Calculated properties

Compound	Symmetry	Case	Theory	Theoretical E$_{g}$ [eV]
Sb$_{2}$Ga$_{2}$STe$_{5}$	Cm, #8	-	PBEsol	0.00
SrCaIrGaO$_{6}$	Cm, #8	+1% uniaxial strain along [001]	PBEsol	0.00